crystal; symmetry; method; remark; result
Hf4ZrSe10; C2/m; PET-OMAD-S+D3(BJ) (machine-learned potential); -; "polycrystalline shear modulus in the Voigt-Reuss-Hill approximation 32.57 GPa; Young's modulus (Voigt–Reuss–Hill average) 78.08 GPa; Hill-averaged Poisson ratio 0.199"
Ni₅Si; P-62m, hexagonal; SevenNet-0 (machine-learned potential); -; "polycrystalline shear modulus in the Voigt-Reuss-Hill approximation 45.72 GPa; Young's modulus (Voigt–Reuss–Hill average) 127.2 GPa; c11 256.1 GPa; c12 176.7 GPa; c13 146.1 GPa; c33 297.1 GPa"
Fe2CoAl; F-43m; DFT-r2SCAN; doubtful; "polycrystalline shear modulus in the Voigt-Reuss-Hill approximation 58.67 GPa; Young's modulus (Voigt–Reuss–Hill average) 157.3 GPa; c11 187.2 GPa; c12 153.5 GPa; c44 125.8 GPa; Hill-averaged Poisson ratio 0.341"
Cu₂InSe₂S; Cc, monoclinic; PET-OMat-S (machine-learned potential); -; "polycrystalline shear modulus in the Voigt-Reuss-Hill approximation 18.51 GPa; Young's modulus (Voigt–Reuss–Hill average) 50.46 GPa; Hill-averaged Poisson ratio 0.363; polycrystalline longitudinal elastic wave velocity v_l 4.020 km s⁻¹; S-wave velocity of the polycrystalline material 1.864 km s⁻¹; θ_D from elastic constants 221.6 K"
SrMgAg₂Zn₂; P-3m1, trigonal; PET-MAD-S 1.6 (machine-learned potential); -; "polycrystalline shear modulus in the Voigt-Reuss-Hill approximation 23.25 GPa; Young's modulus (Voigt–Reuss–Hill average) 60.28 GPa; c11 97.52 GPa; c12 45.35 GPa; c13 26.27 GPa; c33 67.22 GPa"
WS₃; Pm-3m, cubic; DFT-r2SCAN; -; "polycrystalline shear modulus in the Voigt-Reuss-Hill approximation 45.07 GPa; Young's modulus (Voigt–Reuss–Hill average) 117.9 GPa; c11 229.5 GPa; c12 38.69 GPa; c44 25.83 GPa; Hill-averaged Poisson ratio 0.308"
Co₇Ni₂; P-31m, trigonal; PET-OMat-S (machine-learned potential); -; "polycrystalline shear modulus in the Voigt-Reuss-Hill approximation 97.16 GPa; Young's modulus (Voigt–Reuss–Hill average) 244.2 GPa; c11 328.4 GPa; c12 100.2 GPa; c13 72.26 GPa; c33 360.7 GPa"
Mg₃ZnSi₄N₈; C2, monoclinic; PET-OMat-S+D3(BJ) (machine-learned potential); -; "polycrystalline shear modulus in the Voigt-Reuss-Hill approximation 104.7 GPa; Young's modulus (Voigt–Reuss–Hill average) 263.5 GPa; highest Gamma-point phonon wavenumber of the calculated cell 924.2 cm-1; ΔH_mix relative to ZnSiN₂ (I-42d) and MgSiN₂ (I-42d) -1.660 meV per atom; Hill-averaged Poisson ratio 0.258; polycrystalline longitudinal elastic wave velocity v_l 9.457 km s⁻¹"
CaTi₂WO₈; C2/m, monoclinic; PET-OMAD-S (machine-learned potential); doubtful: it relaxed to a cell whose proportions differ from the given one's by over 8%; "polycrystalline shear modulus in the Voigt-Reuss-Hill approximation 60.66 GPa; Young's modulus (Voigt–Reuss–Hill average) 151.6 GPa; Hill-averaged Poisson ratio 0.249; polycrystalline longitudinal elastic wave velocity v_l 5.837 km s⁻¹; S-wave velocity of the polycrystalline material 3.373 km s⁻¹; θ_D from elastic constants 492.2 K"
Co₃Cu₄; I4mm, tetragonal; MEAM (force field); -; "polycrystalline shear modulus in the Voigt-Reuss-Hill approximation 65.71 GPa; Young's modulus (Voigt–Reuss–Hill average) 173.9 GPa; c11 265.2 GPa; c12 84.80 GPa; c13 136.8 GPa; c33 226.0 GPa"
CaMgAg2Au3; C2; PET-OMAD-S (machine-learned potential); -; "polycrystalline shear modulus in the Voigt-Reuss-Hill approximation 29.01 GPa; Young's modulus (Voigt–Reuss–Hill average) 78.50 GPa; highest Gamma-point phonon wavenumber of the calculated cell 293.2 cm-1; ΔH_mix relative to CaMgAg₅ (I-4m2) and CaMgAu₅ (I-4m2) -35.74 meV per atom; Hill-averaged Poisson ratio 0.353; polycrystalline longitudinal elastic wave velocity v_l 3.420 km s⁻¹"
Hg₄ZnSe₂Te₃; R3m, rhombohedral; DFT-PBEsol; -; "polycrystalline shear modulus in the Voigt-Reuss-Hill approximation 14.50 GPa; Young's modulus (Voigt–Reuss–Hill average) 39.34 GPa; c11 66.53 GPa; c12 35.06 GPa; c13 32.22 GPa; c33 78.33 GPa"
CaMg₅Se₆; C2/m, monoclinic; PET-MAD-S 1.6 (machine-learned potential); -; "polycrystalline shear modulus in the Voigt-Reuss-Hill approximation 41.72 GPa; Young's modulus (Voigt–Reuss–Hill average) 102.4 GPa; Hill-averaged Poisson ratio 0.227; polycrystalline longitudinal elastic wave velocity v_l 5.369 km s⁻¹; S-wave velocity of the polycrystalline material 3.190 km s⁻¹; θ_D from elastic constants 378.5 K"
Nb₈Ni₃Pt; I4mm, tetragonal; MACE-MPA-0 (machine-learned potential); -; "polycrystalline shear modulus in the Voigt-Reuss-Hill approximation 65.65 GPa; Young's modulus (Voigt–Reuss–Hill average) 177.0 GPa; highest Gamma-point phonon wavenumber of the calculated cell 225.1 cm-1; ΔH_mix relative to Nb₂Pt (P4/nmm) and Nb₂Ni (P4/nmm) -7.955 meV per atom; Hill-averaged Poisson ratio 0.348; polycrystalline longitudinal elastic wave velocity v_l 5.434 km s⁻¹"
Y₂AuSi₂; P4/mbm, tetragonal; PET-OMAD-S (machine-learned potential); -; "polycrystalline shear modulus in the Voigt-Reuss-Hill approximation 63.45 GPa; Young's modulus (Voigt–Reuss–Hill average) 153.3 GPa; c11 140.3 GPa; c12 40.40 GPa; c13 67.27 GPa; c33 169.6 GPa"
MgLaCu2Al; I-4m2; PET-OMat-S (machine-learned potential); -; "polycrystalline shear modulus in the Voigt-Reuss-Hill approximation 17.06 GPa; Young's modulus (Voigt–Reuss–Hill average) 47.17 GPa; c11 75.69 GPa; c12 64.56 GPa; c13 58.23 GPa; c33 88.57 GPa"